Simulation summary

r2SCAN+U, with HSE06's ε∞ run on triclinic Ba9Ca3La4Fe8O30 (P1) finished: frequency of the highest optical mode at the Γ point (LO–TO splitting included) = 724 cm^-1
r2SCAN+rVV10 run on In6TeO12 (R-3) finished: maximum acousto-optic figure of merit M2 for longitudinal waves = 2.16 10⁻¹⁵ s³/kg, maximum Brillouin figure of merit n⁷p²/(ρv) = 141 10⁻⁹ m² s/kg, dn_avg/dP = -4.40 10⁻³ per GPa, maximum stress-optic coefficient = 3.26 per TPa
r2SCAN meta-GGA run on (1 1 2) orthorhombic NbCoSi surface (Pnma), no spin finished: surface energy γ = 2.70 J/m²
r2SCAN+rVV10 run on orthorhombic Sc5Si2Te (Cmcm) finished: rigidity modulus = 62 GPa, E-modulus = 150 GPa
r2SCAN+rVV10 run on monoclinic Sr2BiScO6 (P21/c) finished: heat of formation = -2.75 eV atom⁻¹
Boltzmann equation in r2SCAN run on tetragonal Ag2MgSiS4 (I-42m) finished: relative coherence contribution to the lattice thermal conductivity at room temperature (BTE, r2SCAN) = 18.45 %, max-to-min anisotropy ratio of the phonon thermal conductivity at room temperature from r²SCAN BTE calculations = 1.80, minimum over directions of the lattice thermal conductivity κl at room temperature from r2SCAN Boltzmann transport = 0.77 W/(m K), r2SCAN Boltzmann-equation mean phonon linewidth relative to frequency at room temperature = 5.15 %, orientation-averaged phonon thermal conductivity at room temperature from r²SCAN Boltzmann transport calculations = 1.18 W/(m K)
HSE06 hybrid DFT run on rhombohedral GaAl4Sb5 (R3m), window: 150 450 (remark: with a line 92% as strong at 319 cm⁻¹) finished: HSE06 frequency of the most intense Raman mode in the 150–450 cm⁻¹ range = 216 cm^-1
r2SCAN+rVV10 run on Sr2Bi2O2Se3 (C2/m) finished: rigidity modulus = 25 GPa, E-modulus = 63 GPa
r2SCAN meta-GGA run on ScNb2C3 (Pnma) finished: magnetization M = 0.00 μB per atom
r2SCAN meta-GGA run on kyawthuite (BiSbO4) (C2/c) finished: magnetization M = 0.00 μB per atom
r2SCAN meta-GGA run on orthorhombic CaLaGe2 (Amm2) finished: compression modulus = 60 GPa
crystal optics for second-harmonic generation (r2SCAN+rVV10's bands, shifted to HSE06's gap) run on rhombohedral CdGa4As4S (R3m), wavelength: 10600 finished: birefringent walk-off at the best phase-matching orientation for a 10600 nm pump = 1.4 degrees, optical anisotropy Δn (10600 nm) = 0.094, shortest wavelength generated by phase-matched frequency doubling = 1119 nm